First-principles data

| crystal | space group | case | method | ionisation energy [eV] |
|---|---|---|---|---|
| Ag2CdSiS4 | No. 7 | (010) facet | r2SCAN meta-GGA | 5.95 |